Ba2CdSe2F2 in P-4m2, No. 115 by r2SCAN → unit-cell parameter a 4.290 Å, lattice parameter c 9.551 Å
Sr2MgMoO6 in P-1, No. 2, substitutional S impurity at the O site (site 1 of 3), 1 out of 24 by PBEsol → unit-cell parameter a 5.633 Å, lattice parameter b 5.660 Å, lattice parameter c 5.574 Å, mean dopant–neighbour distance over the 2 closest atoms 2.346 Å, per-atom volume change ΔV/V0 3.802 %
GdCoPb2Si in Fmm2, No. 42 by PBEsol → unit-cell parameter a 6.469 Å, lattice parameter b 6.478 Å, lattice parameter c 10.32 Å, ρ 10.12 g/cm³, average distance from each atom to its closest neighbor 2.521 Å, average nearest-neighbor distance for silicon atoms 2.109 Å
Re3SnS4Te4 in R3m, No. 160, substitutional Bi impurity at the Te site (next to 2 Re and 1 Sn), 1 out of 16 by r2SCAN → unit-cell parameter a 7.097 Å, lattice parameter c 20.83 Å, mean dopant–neighbour distance over the 3 closest atoms 2.906 Å, per-atom volume change ΔV/V0 0.593 %
Al4PAs2Sb in I-42m, No. 121 by HSE06 → unit-cell parameter a 5.754 Å, lattice parameter c 11.46 Å, ρ 3.593 g/cm³, average distance from each atom to its closest neighbor 2.438 Å, smallest interatomic separation 2.385 Å
SiSn in P3m1, No. 156 by r2SCAN → unit-cell parameter a 4.249 Å, lattice parameter c 13.90 Å
Cr2GaC MAX phase in P63/mmc, Ta substituting for Ga, 1 in 8 by PBEsol → unit-cell parameter a 2.824 Å, lattice parameter c 12.54 Å, mean dopant–neighbour distance over the 12 closest atoms 2.749 Å, per-atom volume change ΔV/V0 0.790 %
BaCaAu2Sb2 in C2/m, No. 12 by r2SCAN → unit-cell parameter a 8.171 Å, lattice parameter b 4.720 Å, lattice parameter c 8.771 Å, ρ 8.000 g/cm³, average distance from each atom to its closest neighbor 2.967 Å, avg. distance from Sb to its 3 NNs 2.733 Å
Pd3Ni7 in C2/m, No. 12 by r2SCAN → unit-cell parameter a 13.11 Å, lattice parameter b 3.638 Å, lattice parameter c 5.142 Å, ρ 10.10 g/cm³, average distance from each atom to its closest neighbor 2.528 Å, β (conventional cell) 101.8 °
Co3CuS8 in R-3, No. 148, substitutional Te impurity at the S site (next to 3 Co and 1 S), 1 out of 16 by r2SCAN → unit-cell parameter a 7.965 Å, lattice parameter c 9.612 Å, mean dopant–neighbour distance over the 4 closest atoms 2.452 Å, per-atom volume change ΔV/V0 3.263 %
In3AlN3P in P3m1, No. 156 by r2SCAN → unit-cell parameter a 3.560 Å, lattice parameter c 11.93 Å, ρ 5.635 g/cm³, average distance from each atom to its closest neighbor 2.118 Å, smallest interatomic separation 1.858 Å
tetragonal perovskite SnTiO3 in P4mm, No. 99, substitutional Al impurity at the Sn site, 1 out of 8 by r2SCAN → unit-cell parameter a 3.824 Å, lattice parameter c 4.495 Å, mean dopant–neighbour distance over the 4 closest atoms 1.806 Å, per-atom volume change ΔV/V0 -0.870 %